Simulation summary

At the DFT-PBEsol level, tetragonal PtIr2Cu (P4/mmm) shows an elastic constant C44 of 165.9 GPa, a directionally averaged bare plasma frequency of 7.031 eV, an ab-plane unscreened plasma frequency of 7.388 eV, an intraband plasma frequency ωp (E ∥ c) of 6.258 eV, a direction-averaged resistivity scaling figure of merit (ρ0λ) of 5.566 10⁻¹⁶ Ω m² and a ρ0λ within the basal plane of 5.128 10⁻¹⁶ Ω m².
At the DFT-PBEsol level, tetragonal BeOsPb (I4mm) shows an elastic constant C44 of 71.83 GPa, a Voigt-Reuss-Hill Poisson ratio ν_VRH of 0.238, a longitudinal sound speed in the polycrystalline material of 4.145 km/s, a speed of sound (shear waves, polycrystal) of 2.429 km/s and a Debye temperature ΘD from the average sound velocity of 320.8 K.
According to PET-OMAD-S (machine-learned potential), tetragonal MgRu2Al3 (P4/mmm) has an elastic constant C44 of 102.2 GPa, a Voigt-Reuss-Hill Poisson ratio ν_VRH of 0.232, a longitudinal sound speed in the polycrystalline material of 6.459 km/s, a speed of sound (shear waves, polycrystal) of 3.813 km/s and a Debye temperature ΘD from the average sound velocity of 514.5 K.
At the SevenNet-l3i5 (machine-learned potential) level, trigonal AlBPSb (P3m1) shows an elastic constant C44 of 30.12 GPa, a Voigt-Reuss-Hill Poisson ratio ν_VRH of 0.297, a HV (empirical estimate) of 5.613 GPa, a longitudinal sound speed in the polycrystalline material of 5.653 km/s, a speed of sound (shear waves, polycrystal) of 3.037 km/s and a Debye temperature ΘD from the average sound velocity of 374.3 K.
At the PET-OMat-S (machine-learned potential) level, tetragonal Si3GeSn2 (I-4m2) shows an elastic constant C44 of 48.53 GPa, a Voigt-Reuss-Hill Poisson ratio ν_VRH of 0.227, a HV (empirical estimate) of 5.782 GPa, a longitudinal sound speed in the polycrystalline material of 5.069 km/s, a speed of sound (shear waves, polycrystal) of 3.013 km/s and a Debye temperature ΘD from the average sound velocity of 335.8 K.
At the MACE-MPA-0 (machine-learned potential) level, HfZrGeN (P-6m2) shows an elastic constant C44 of 97.87 GPa, a Voigt-Reuss-Hill Poisson ratio ν_VRH of 0.319, a longitudinal sound speed in the polycrystalline material of 5.229 km/s, a speed of sound (shear waves, polycrystal) of 2.697 km/s and a Debye temperature ΘD from the average sound velocity of 359.7 K.
At the vdW-DF2 level, In3GaSb4 (P-4m2) shows an elastic constant C44 of 19.97 GPa, a Voigt-Reuss-Hill Poisson ratio ν_VRH of 0.269, a HV (empirical estimate) of 2.375 GPa, a longitudinal sound speed in the polycrystalline material of 3.190 km/s, a speed of sound (shear waves, polycrystal) of 1.794 km/s and a Debye temperature ΘD from the average sound velocity of 176.3 K.
At the PET-MAD-S 1.6 (machine-learned potential) level, rhombohedral CdHg3Se3Te (R3m) shows an elastic constant C44 of 10.95 GPa, a Voigt-Reuss-Hill Poisson ratio ν_VRH of 0.376, a longitudinal sound speed in the polycrystalline material of 2.876 km/s, a speed of sound (shear waves, polycrystal) of 1.281 km/s and a Debye temperature ΘD from the average sound velocity of 137.0 K.
According to PET-MAD-S 1.6 (machine-learned potential), trigonal TaMoCN (P-3m1) has an elastic constant C44 of 223.7 GPa, a Voigt-Reuss-Hill Poisson ratio ν_VRH of 0.251, a longitudinal sound speed in the polycrystalline material of 6.501 km/s, a speed of sound (shear waves, polycrystal) of 3.750 km/s and a Debye temperature ΘD from the average sound velocity of 559.5 K.
According to DFT-HSE06, TiTaWPt (F-43m) has an elastic constant C44 of 106.0 GPa, a Voigt-Reuss-Hill Poisson ratio ν_VRH of 0.316, a longitudinal sound speed in the polycrystalline material of 4.879 km/s, a speed of sound (shear waves, polycrystal) of 2.529 km/s and a Debye temperature ΘD from the average sound velocity of 334.2 K.
According to MACE-MPA-0 (machine-learned potential), PtAl6Si2 (P-62m) has an elastic constant C44 of 18.80 GPa, a Voigt-Reuss-Hill Poisson ratio ν_VRH of 0.395, a longitudinal sound speed in the polycrystalline material of 5.246 km/s, a speed of sound (shear waves, polycrystal) of 2.183 km/s and a Debye temperature ΘD from the average sound velocity of 289.7 K.
According to HSEsol, cubic SrCaCdGa (F-43m) has an elastic constant C44 of 32.89 GPa, a Voigt-Reuss-Hill Poisson ratio ν_VRH of 0.248, a longitudinal sound speed in the polycrystalline material of 3.692 km/s, a speed of sound (shear waves, polycrystal) of 2.138 km/s and a Debye temperature ΘD from the average sound velocity of 232.9 K.
At the PET-MAD-S 1.6 (machine-learned potential) level, trigonal W4Mo2C3Si3 (P3m1) shows an elastic constant C44 of 190.3 GPa, a Voigt-Reuss-Hill Poisson ratio ν_VRH of 0.278, a longitudinal sound speed in the polycrystalline material of 6.093 km/s, a speed of sound (shear waves, polycrystal) of 3.381 km/s and a Debye temperature ΘD from the average sound velocity of 483.2 K.
At the PET-OMat-S (machine-learned potential) level, Zr2TiNbGe2 (P-4m2) shows an elastic constant C44 of 79.44 GPa and a Voigt-Reuss-Hill Poisson ratio ν_VRH of 0.358.
According to SevenNet-l3i5 (machine-learned potential), tetragonal CaSnO2S (P4mm) has an elastic constant C44 of 20.57 GPa, a Voigt-Reuss-Hill Poisson ratio ν_VRH of 0.310, a longitudinal sound speed in the polycrystalline material of 5.392 km/s, a speed of sound (shear waves, polycrystal) of 2.828 km/s and a Debye temperature ΘD from the average sound velocity of 361.7 K.
At the SevenNet-l3i5 (machine-learned potential) level, LaLuCN2O2 (P3m1) shows an elastic constant C44 of 16.52 GPa, a Voigt-Reuss-Hill Poisson ratio ν_VRH of 0.386, a longitudinal sound speed in the polycrystalline material of 4.963 km/s, a speed of sound (shear waves, polycrystal) of 2.137 km/s and a Debye temperature ΘD from the average sound velocity of 291.8 K.
According to MACE-MPA-0 (machine-learned potential), tetragonal Ba2CuAgC (P4/mmm) has an elastic constant C44 of 7.27 GPa, a Voigt-Reuss-Hill Poisson ratio ν_VRH of 0.314, a longitudinal sound speed in the polycrystalline material of 3.077 km/s, a speed of sound (shear waves, polycrystal) of 1.602 km/s and a Debye temperature ΘD from the average sound velocity of 178.0 K.
According to DFT-PBEsol, rhombohedral titanium(IV) nitride (R-3m) has an elastic constant C44 of 109.2 GPa, a Voigt-Reuss-Hill Poisson ratio ν_VRH of 0.363, a longitudinal sound speed in the polycrystalline material of 8.207 km/s, a speed of sound (shear waves, polycrystal) of 3.809 km/s and a Debye temperature ΘD from the average sound velocity of 599.2 K.
According to EAM (force field), tetragonal WPt8 (I4/mmm) has an elastic constant C44 of 64.70 GPa, a Voigt-Reuss-Hill Poisson ratio ν_VRH of 0.405, a longitudinal sound speed in the polycrystalline material of 3.863 km/s, a speed of sound (shear waves, polycrystal) of 1.541 km/s and a Debye temperature ΘD from the average sound velocity of 209.2 K.
At the MACE-MPA-0 (machine-learned potential) level, rhombohedral MgSc2SnO6 (R3) shows an elastic constant C44 of 76.89 GPa, a Voigt-Reuss-Hill Poisson ratio ν_VRH of 0.285, a longitudinal sound speed in the polycrystalline material of 7.465 km/s, a speed of sound (shear waves, polycrystal) of 4.096 km/s and a Debye temperature ΘD from the average sound velocity of 595.9 K.
According to MACE-MPA-0 (machine-learned potential), trigonal Ca2SnTe3 (P-3m1) has an elastic constant C44 of 31.39 GPa, a Voigt-Reuss-Hill Poisson ratio ν_VRH of 0.238, a longitudinal sound speed in the polycrystalline material of 3.739 km/s, a speed of sound (shear waves, polycrystal) of 2.193 km/s and a Debye temperature ΘD from the average sound velocity of 225.4 K.
According to DFT-PBEsol, IrPdCuAl (F-43m) has an elastic constant C44 of 124.1 GPa, a directionally averaged bare plasma frequency of 5.259 eV, a direction-averaged resistivity scaling figure of merit (ρ0λ) of 12.45 10⁻¹⁶ Ω m², a Voigt-Reuss-Hill Poisson ratio ν_VRH of 0.337, a longitudinal sound speed in the polycrystalline material of 5.137 km/s and a speed of sound (shear waves, polycrystal) of 2.546 km/s.
At the MACE-MPA-0 (machine-learned potential) level, Sr2PdZn (R3m) shows an elastic constant C44 of 7.71 GPa, a Voigt-Reuss-Hill Poisson ratio ν_VRH of 0.304, a longitudinal sound speed in the polycrystalline material of 2.926 km/s, a speed of sound (shear waves, polycrystal) of 1.553 km/s and a Debye temperature ΘD from the average sound velocity of 159.7 K.
At the PET-OMat-S (machine-learned potential) level, rhombohedral ZnAl4As4Se (R3m) shows an elastic constant C44 of 33.26 GPa, a Voigt-Reuss-Hill Poisson ratio ν_VRH of 0.253, a longitudinal sound speed in the polycrystalline material of 5.409 km/s, a speed of sound (shear waves, polycrystal) of 3.111 km/s and a Debye temperature ΘD from the average sound velocity of 358.7 K.
According to PET-OMat-S+D3(BJ) (machine-learned potential), ScSiTe3 (P-31m) has an elastic constant C44 of 15.70 GPa and a Voigt-Reuss-Hill Poisson ratio ν_VRH of 0.206.
According to MACE-MPA-0 (machine-learned potential), tetragonal CrCu2Pd (P4/mmm) has an elastic constant C44 of 85.32 GPa, a Voigt-Reuss-Hill Poisson ratio ν_VRH of 0.318, a longitudinal sound speed in the polycrystalline material of 4.909 km/s, a speed of sound (shear waves, polycrystal) of 2.535 km/s and a Debye temperature ΘD from the average sound velocity of 353.3 K.
At the DFT-PBEsol level, rhombohedral BaAu (R-3m) shows an elastic constant C44 of 4.25 GPa, an ab-plane unscreened plasma frequency of 2.715 eV, a direction-averaged resistivity scaling figure of merit (ρ0λ) of 34.06 10⁻¹⁶ Ω m², a ρ0λ within the basal plane of 34.98 10⁻¹⁶ Ω m², a ρλ along the c-axis of 32.36 10⁻¹⁶ Ω m² and a Voigt-Reuss-Hill Poisson ratio ν_VRH of 0.334.
At the PET-OMat-S (machine-learned potential) level, In2CoNiSb2 (R3m) shows an elastic constant C44 of 42.21 GPa, a Voigt-Reuss-Hill Poisson ratio ν_VRH of 0.313, a longitudinal sound speed in the polycrystalline material of 4.100 km/s, a speed of sound (shear waves, polycrystal) of 2.140 km/s and a Debye temperature ΘD from the average sound velocity of 261.8 K.
At the PET-OMat-S (machine-learned potential) level, trigonal Pb2LaS3 (P-3m1) shows an elastic constant C44 of 9.24 GPa, a Voigt-Reuss-Hill Poisson ratio ν_VRH of 0.426, a longitudinal sound speed in the polycrystalline material of 2.376 km/s, a speed of sound (shear waves, polycrystal) of 0.851 km/s and a Debye temperature ΘD from the average sound velocity of 95.23 K.
At the MACE-MPA-0 (machine-learned potential) level, trigonal SrInAlGe2 (P3m1) shows an elastic constant C44 of 17.84 GPa, a Voigt-Reuss-Hill Poisson ratio ν_VRH of 0.299, a longitudinal sound speed in the polycrystalline material of 3.812 km/s, a speed of sound (shear waves, polycrystal) of 2.040 km/s and a Debye temperature ΘD from the average sound velocity of 230.5 K.
According to PET-OMAD-S (machine-learned potential), BaAg2Se2 (I4/mmm) has an elastic constant C44 of 17.02 GPa, a Voigt-Reuss-Hill Poisson ratio ν_VRH of 0.324, a longitudinal sound speed in the polycrystalline material of 3.387 km/s, a speed of sound (shear waves, polycrystal) of 1.729 km/s and a Debye temperature ΘD from the average sound velocity of 200.2 K.
At the HISS level, tetragonal Cs2MoCl5 (P4/mmm) (remark: not the ground state) shows an elastic constant C44 of 6.18 GPa, a largest local magnetic moment (spin contribution) of 2.326 Bohr magnetons, a Voigt-Reuss-Hill Poisson ratio ν_VRH of 0.243, a longitudinal sound speed in the polycrystalline material of 2.675 km/s, a speed of sound (shear waves, polycrystal) of 1.558 km/s and a Debye temperature ΘD from the average sound velocity of 157.0 K.